Simulation summary

compound; symmetry; functional; enthalpy of formation [eV atom⁻¹]
Ni₅Ir; Cmmm; r2SCAN meta-GGA; 0.02
U6Fe16Si7; Fm-3m; r2SCAN meta-GGA; -0.21
Rb₂TlNbCl₆; I4/m; r2SCAN+rVV10; -1.79
Sc₆Pd₅Si; Cmmm; r2SCAN meta-GGA; -0.87